Simulation summary

With PBE0-D3(BJ), we obtain for the gas-phase reaction AuMe3(thf) → AuMe3 + THF (thf: tetrahydrofuran) (remark: this method missed its lab check) a DH_298 (bond dissociation enthalpy) of 73.9 kJ mol⁻¹ and an entropy of reaction at 298 K and 1 bar of 170 J/(mol K).

With r²SCAN+rVV10, we obtain for a 180° domain wall on the (100) plane of Pca2_1 ZrO₂ (with the tetragonal pattern reversed and the polar layers in register, strained across the polar axis by -1.5% along a and 0% along b) an avg. Zr bond length, mid-domain of 2.153 Å, a d_mean(Zr) at the domain wall of 2.164 Å and a Zr mean bond length (moving domain wall, transition state) of 2.155 Å.

With ωB97M-V//PBE0-D3(BJ), we obtain for the gas-phase reaction Al(CH3)2F → Al(CH3)2 + F (remark: not checked against measurements) an enthalpy of reaction at 298 K of 675.6 kJ mol⁻¹.

With ωB97M-V//ωB97X-D3(BJ), we obtain for the gas-phase dissociative ionization e⁻ + C4F10 → n-C4F9 + F⁺ + 2 e⁻ (parent molecule: decafluorobutane) a thermodynamic energy threshold E_thr at 0 K of 22.74 eV.

With LAK on r²SCAN geometries, we obtain for an In atom (bonded to 6 O; to 5 O without the defect; 2.60 Å from the defect) at interstitial H (charge -1; as a hydroxyl; nearest metals Zn at 2.2 Å, In at 2.5 Å, In at 2.6 Å, Ga at 2.7 Å and Zn at 2.7 Å) in amorphous phase of In-Ga-Zn-O with 2:2:1 cation stoichiometry (remark: such values missed their lab check, which had only other elements; a learned potential made the glass; metals trap two of the electrons, and in HSE06 such forms are almost never as stable as charge +1; includes a lasting rearrangement of the glass) a ¹¹⁵In C_Q of -182 MHz.

With transition-state theory on optB88-vdW//r²SCAN+rVV10, we obtain for Mo(CO)6 adsorbed on a full inhibitor layer of pyridine (bound by pyridine → C5H4N* + ½ H2; 4.7 per nm²) on clean tungsten (110) surface (lateral cell area: 1.48 nm²) (remark: not checked against measurements; with estimated vibrations) a log10[k_des,mol (s⁻¹)] at 150 °C of 11.3, a log10[k_des,mol (s⁻¹)] at 250 °C of 12.3 and a log10[k_des,mol (s⁻¹)] at 350 °C of 12.9.

With ωB97M-V/C-PCM//B3LYP-D4, we obtain for the aqueous oxidation of the Si-Si bond of SiF2-Si on an edge of a ten-atom cage cut from silicon and capped with H, as on a (100) face (a cluster model of silicon) by H2O2 (3 further explicit waters, etchant at 1 mol/L, multistep oxidation) (remark: this method missed its lab check; the change with temperature is unreliable) a base-10 logarithm of the per-bond Eyring rate in s⁻¹ at 80 °C and an etchant concentration of 1 mol L⁻¹ of 1.2.

Calculations on the reaction Si2H5* → SiH* + SiH4(g) (elimination from an adsorbed fragment; the group's SiH3 leaves with one of its own H atoms) at the two atoms of one dimer (Ge-Si2H5 and Ge-H) on Si(001)-(2×1):H surface, apart from the reacting sites (2.36 nm² slab cell) with HSE06-D3(BJ)//r²SCAN+rVV10 (remark: not checked against measurements) yield an E_a from the start of the path of 1.89 eV, a reverse reaction barrier measured from an intermediate of 0.11 eV and an overall barrier height, largest energy difference between any state and a later, higher one, counting desorption of 2.10 eV.

Calculations on the reaction of adsorbed Si₃H₈ with adsorbed F to give adsorbed SiH₃SiH₂SiH₂ and HF on silicon-terminated PtSi(011) (lattice constants b < a < c) with harmonic transition-state theory on optB88-vdW//rev-vdW-DF2 (remark: the same calculation in rev-vdW-DF2 missed its lab check on barriers; only an estimate, as no saddle converged) yield a log10 of the forward reaction rate per site in s⁻¹ at unit coverages and 200 °C of -7.4, a log10 of the forward reaction rate per site in s⁻¹ at unit coverages and 300 °C of -4.0, a log10 of the forward reaction rate per site in s⁻¹ at unit coverages and 400 °C of -1.5 and a 300 °C reverse rate constant per site at unit coverages, log10(k/s⁻¹) of 3.6.

Calculations on the Xe + Bi system (two neutral atoms in free space) (lowest potential curve found, separated-atom asymptote set to zero) with scalar-relativistic PBE0 (remark: not checked against measurements) yield an interatomic potential at 0.9 Å of 627.5 eV, an interatomic potential at 1 Å of 403.4 eV and an interatomic potential at 1.1 Å of 264.5 eV.

With HSE06, we obtain for a Si atom (bonded to 2 O at 1.64 to 1.67 Å and 2 Si at 2.33 to 2.38 Å; 2.4 Å from the defect's centre; 0.8 Å into the Si from the interface) at a Si vacancy (charge -1; spin moment 1 μB; 1.0 Å into the Si from the interface) in a stack of SiO₂ on (110) silicon (remark: one small model of the interface) a ground-state Si partial charge from intrinsic atomic orbitals of 0.99 e.

Calculations on L12 Pt₃Ti (Pm3̄m) (cell and coordinates from the r²SCAN meta-GGA) with LAK + Boltzmann transport with a constant relaxation time (remark: the same calculation in r2SCAN missed its lab check on Hall coefficients for a constant mean free path; the mean Hall coefficient's sign depends on the scattering that is assumed; may not be converged) yield an ordinary low-field Hall coefficient R_H at 295 K (negative for electrons) of 13.5 ×10⁻¹⁰ m³/C.

With transition-state theory with Eckart tunneling on ωB97M-V//ωB97X-D3(BJ), we obtain for the gas-phase reaction CoCp(CO) + Si(CH3)(OSiH3)3 → Co(Si(OSiH3)3)(CH3)Cp(CO) (second reactant: a molecular model of a methyl; surface modeled: a low-k organosilicate) (remark: not checked against measurements; another of the model's groups binds in the highest saddle, which may lie too low; needs a change of spin, so may be far slower; a path in another spin may be far faster) a log10 of the ratio of the singlet-path reaction rate to the collision rate at 100 °C in the high-pressure limit of -17.3, a log10 of the ratio of the singlet-path reaction rate to the collision rate at 200 °C in the high-pressure limit of -15.4, a log10 of the ratio of the singlet-path reaction rate to the collision rate at 300 °C in the high-pressure limit of -14.2 and a log10 of the ratio of the singlet-path reaction rate to the collision rate at 400 °C in the high-pressure limit of -13.3.

With CCSD(T)//ωB97X-D3(BJ), we obtain for the gas-phase ion-pair dissociation e⁻ + NCl₂Br → NClBr⁺ + Cl⁻ + e⁻ (remark: not checked against measurements) a thermodynamic energy threshold E_thr at 0 K of 7.75 eV.

Calculations on a C atom (bonded to H and 2 C; one of 3 alike) of intact adsorbed pyridine on amorphous Al2O3 with 7.2 F per nm² (coverage 0.90 per nm²) with HSE06 ΔSCF on r²SCAN+rVV10 geometries (remark: its lab check passed, but had no case like this; one small patch, and a learned potential made the glass; the surface is metastable, as it has a lower form) yield a binding energy E_b of the carbon 1s level with respect to the vacuum level of the surface without adsorbates (calibrated to one measured line) of 292.11 eV.

With r²SCAN, we obtain for an In atom (bonded to 6 O; 3.21 Å from the defect) at interstitial H (charge +1; as a hydroxyl; nearest metals In at 2.5 Å, In at 2.5 Å, In at 2.7 Å, In at 2.8 Å and In at 2.9 Å) in In₂O₃ in the amorphous state (remark: not checked against measurements; a learned potential made the glass; without the cell's charged background, about 0.2 eV higher per unit of positive charge; with the core hole its sign may differ) an initial-state In 1s core-level binding energy shift relative to the In average in the defect-free film of -0.25 eV and a defect-induced initial-state shift in the In 1s binding energy of the same atom of 0.21 eV.

With PBEsol ΔSCF on HSE06 geometries, we obtain for a C atom (bonded to 4 Si at 1.88 to 1.98 Å; 2.0 Å from the defect's centre; 1.3 Å into the 4H-SiC from the interface at the Si face (0001) of 4H-SiC) at a Si dangling bond (backed by three C) (charge -1; 0.5 Å into the 4H-SiC from the interface at the Si face (0001) of 4H-SiC) in a stack of SiO₂ on 4H-SiC(0001) and (000-1) (model 2) (remark: atoms' shifts narrowly missed their lab check; one small model of the interface) a C 1s core-level shift relative to the mean binding energy inside defect-free 4H-SiC of -0.56 eV, an initial-state contribution to the C 1s core-level shift relative to the mean line position inside defect-free 4H-SiC of -0.54 eV and a final-state shift ΔE_final(C 1s) vs. the mean line inside defect-free 4H-SiC of -0.02 eV.

Calculations on the S + Ni system (two neutral atoms in free space) (lowest potential curve found, separated-atom asymptote set to zero) with scalar-relativistic PBE0 (remark: not checked against measurements) yield an interatomic potential at 1.1 Å of 32.45 eV, an interatomic potential at 1.2 Å of 19.04 eV, an interatomic potential at 1.3 Å of 10.38 eV, an interatomic potential at 1.4 Å of 4.722 eV, an interatomic potential at 1.5 Å of 1.092 eV and an interatomic potential at 1.6 Å of -1.155 eV.

Calculations on an ordered alloy with Be on 1 of 16 Si sites in Si (Fd3̄m) (F4̄3m Si₁₅Be cell, zero net charge, [111] tensile loading, transverse and shear stresses relaxed) with HSE06 on r²SCAN geometries (remark: not checked against measurements; a rough estimate, from a coarse k-mesh; earlier instabilities weren't tested) yield a tensile σ_ideal (estimated at r2SCAN ε_peak) of 22.9 GPa.

With PBEsol ΔSCF on r²SCAN+rVV10 geometries, we obtain for a Hf atom (in C12H14Hf; bonded to 10 C, and to 2 O of the surface) of the adsorbed product of the step O-H* + O-Hf(MeCp)2(OMe)* → (O)2Hf(MeCp)2* + MeOH (earlier: Hf(MeCp)2Me(OMe) binds at O-H and loses Me as CH4) on hydroxyl-covered monoclinic HfO₂(1̄11) with OH densities of 2.3 nm⁻² (terminal) and 2.3 nm⁻² (bridging) (adsorption density 0.76 nm⁻²) (remark: not checked against measurements; the product may have lower forms; less sure for a transition metal in a compound) a core-level Hf 4f7/2 binding-energy shift (relative to Hf bonded to O and 11 C in gaseous Hf(MeCp)2Me(OMe)) of 0.36 eV.

With ωB97M-V/SMD//B3LYP-D4, we obtain for the second transition state in the aqueous cleavage of the Si-O bond of Si(OH)3-OSi(OH)3 (a cluster model of SiO2) by water (2 further explicit waters, in pure water, associative path; at this point: H transfer) a Wiberg bond order between the central Si and the leaving O of 0.55, an IAO charge on the central Si atom of 1.89 e and a leaving-oxygen IAO charge of -1.04 e.

With B2GP-PLYP-D3(BJ)//ωB97X-D3(BJ), we obtain for the gas-phase ion-pair formation e⁻ + GeH3Br → GeH3⁺ + Br⁻ + e⁻ (remark: not checked against measurements) a thermodynamic energy threshold E_thr at 0 K of 8.16 eV.

With r²SCAN+rVV10, we obtain for wurtzite Al₀.₇₅Sc₀.₂₅N containing 2.08 at.% lutetium relative to total cations (σ = 0, Al₃₅Sc₁₂LuN₄₈ SQS (one configuration), homogeneous P reversal, wurtzite → h-BN-like → inverted wurtzite) (remark: this method missed its lab check; real films switch at far lower fields) an E_c,int from the path's maximum slope, forward direction of 17.2 MV/cm and an intrinsic switching field from the maximum slope of the energy path, backward of 16.3 MV/cm.

With RPBE//rev-vdW-DF2, we obtain for N2 adsorbed on Mo(110) precovered with 16.9 Si per nm² (1.12 nm² cell) (remark: the same calculation in rev-vdW-DF2 missed its lab check on clean surfaces; it binds differently on the clean surface) an adsorption energy penalty vs. the clean surface (positive = weaker binding) of 0.83 eV.

Calculations on an O atom (bonded to 3 Ga; 3.12 Å from the defect) at interstitial H (charge +1; as a hydroxyl; nearest metals Ga at 2.4 Å, Ga at 2.5 Å, Ga at 2.8 Å, Ga at 3.3 Å and Ga at 3.3 Å) in Ga₂O₃ in the amorphous state with LAK on r²SCAN geometries (remark: such values missed their lab check; a learned potential made the glass; includes a lasting rearrangement of the glass) yield a ¹⁷O quadrupole coupling C_Q (eQV_zz/h) of 5.04 MHz.

Calculations on P on O's site in MgO (Fm-3m) (neutral, 1 unpaired electron) with HSE06 yield a P–Mg distance to the 6 nearest Mg neighbors of 2.28 Å and a P–Mg stretching force constant for the 6 nearest Mg neighbors of 9.6 eV/Å².

Calculations on the gas-phase ligand exchange Pt(CH3)2(cod) + AlH3 → PtH(CH3)(cod) + AlH2(CH3) (cod: 1,5-cyclooctadiene) with transition-state theory with Eckart tunneling on PW6B95-D3(BJ)//ωB97X-D3(BJ) (remark: not checked against measurements; one step's saddle wasn't found in DFT; overstated, as the saddle lies below the reactants) yield a log10(k_∞/cm³ molecule⁻¹ s⁻¹) at 100 °C of -9.4, a log10(k_∞/cm³ molecule⁻¹ s⁻¹) at 200 °C of -9.4, a log10(k_∞/cm³ molecule⁻¹ s⁻¹) at 300 °C of -9.5 and a log10(k_∞/cm³ molecule⁻¹ s⁻¹) at 400 °C of -10.0.

Calculations on electron-impact cracking of MoO₂(NH₂)₂ gas to MoO₂(NH₂)⁺ + NH₂ + 2e⁻ with ωB97M-V//ωB97X-D3(BJ) (remark: not checked against measurements) yield a thermodynamic energy threshold E_thr at 0 K of 12.33 eV.

With rev-vdW-DF2, we obtain for SiFCH₃ on Ru(0001) a nearest-neighbour Si_ads–Ru_surf distance of 2.40 Å, an intra-adsorbate C–H bond length of 1.10 Å, an intra-adsorbate C–Si bond length of 1.87 Å and an intra-adsorbate Si–F bond length of 1.67 Å.

With r²SCAN+rVV10, we obtain for OH precursor or reactant on an unpassivated β-Si₃N₄(0001) surface (not dissociated, surface concentration 0.67E14 cm-2) (remark: not checked against measurements; the surface is metastable, as it has a lower form) a binding energy to the surface (negative if bound) of -4.47 eV.

Calculations on zirconium substituted on the hafnium site at the 180° domain wall on (100) in ferroelectric Pca2_1 HfO₂ (unflipped tetragonal distortion, zero polar-layer shift across the wall, q = 0, defect at x = 0.5, y = 0, z = 0.5 of the nonpolar parent cell, areal density 1/(51 Å²) on the wall, wall migration with oxygen remaining in the same tetrahedral hole) with r²SCAN+rVV10 (remark: not checked against measurements; the fixed cell favours places midway through a step; depends on the cell's width) yield an energy barrier for the DW to step through the point defect, easy direction of motion of 0.289 eV, a domain-wall step barrier through the defect, harder direction of 0.289 eV, an overall activation energy for the domain wall to cross the defect, easier direction of 0.312 eV and a highest overall energy barrier for domain-wall motion past the defect in the harder direction of 0.312 eV.

Calculations on a single interstitial Ir atom in a-W₅₀Si₂₀N₃₀ (relaxed from the largest voids, site-averaged) with RPBE on r²SCAN geometries (remark: the same calculation in r2SCAN missed its lab check; a learned potential made the glass; single hops understate the barrier to diffusion) yield an energy barrier of the most facile single hop of 1.30 eV and a solution energy at the saddle point of the lowest-barrier hop, relative to bulk Ir of 1.67 eV.